First-principles data

Crystal & Space group & Case & Functional & Result \\
\hline
orthorhombic CdMg$_3$S$_2$Se$_2$ & #35 & -0.75% biaxial strain in the (001) plane & PBEsol & longest distance from Se to its first shell of neighbours 2.614 Å; strain normal to the (001) plane 1.080 % \\
monoclinic Mo$_2$S$_3$Se & #11 & +1.2% biaxial strain in the (001) plane & r²SCAN+D3(BJ) & longest distance from Se to its first shell of neighbours 2.530 Å; strain normal to the (001) plane -0.486 % \\
AuNiSe2 & Amm2 & at 3 GPa & PBEsol & longest distance from Se to its first shell of neighbours 2.522 Å; change in volume -4.066 % \\
monoclinic Se$_2$S & #5 & -1% biaxial strain in the (001) plane & PBE+D3(BJ) & longest distance from Se to its first shell of neighbours 2.439 Å; strain normal to the (001) plane 0.469 % \\